TaInS2Se2 (001) surface in No. 14, 9.5 Å film by PBE (remark: doubtful: it includes the strain energy of another functional's geometry) → E_surf -0.06 J m⁻²
InSbSTe2 in No. 146 by r2SCAN+D3(BJ) → lattice constant a 10.94 Å, c lattice constant 29.24 Å